Calculated properties

DFT-PBEsol predicts that a 2D sheet of WSeTe (ε = +2.25% along the shortest lattice translation, zero transverse strain) has a total energy per atom referenced to zero strain of 5.404 meV per atom and a uniaxial membrane stress (negative in compression) of 2.304 N/m.